Calculated properties

When an O atom (bonded to 1 In, 1 Ga and 1 Zn; 3.37 Å from the defect) at interstitial H (charge +1; as a hydroxyl; nearest metals Ga at 2.3 Å, In at 2.8 Å, In at 2.9 Å, In at 3.2 Å and In at 3.3 Å) in low-density non-crystalline InGaZnO4 (mass density 5.53 g/cm³) is calculated with HSE06 on r2SCAN geometries (remark: such values missed their lab check; a learned potential made the glass), the quadrupole coupling C_Q of ¹⁷O is 4.46 MHz.